Ti4Ga5Sn (P4/m); r2SCAN; nearest-neighbour Ti–Ga distance: 2.62 angstrom; Ga–Ga nearest-neighbor distance: 2.66 angstrom; nearest-neighbour Ga–Sn distance: 2.83 angstrom
LaPtAg2 (Cmcm); r2SCAN; ε_2^inter(0.5 eV): 41; ε_2^inter(0.75 eV): 31; ε_2^inter(1 eV): 30; ε_2^inter(1.25 eV): 22; ε_2^inter(1.5 eV): 22; ε_2^inter(2 eV): 17